Simulation summary

With HSE06, we obtain for Be substituting for Sn in A15 Mo3Sn (space group Pm-3n) (1 in 8) a ΔE<sub>sub</sub> of -0.3 eV.